Simulation summary

1. Li<sub>2</sub>(BH<sub>4</sub>)Cl (space group I4<sub>1</sub>/a): BSE on r²SCAN Li K-edge XLD 5.1 Mb, energy of the first Li K-edge peak below the conduction band minimum (BSE) 1.9 eV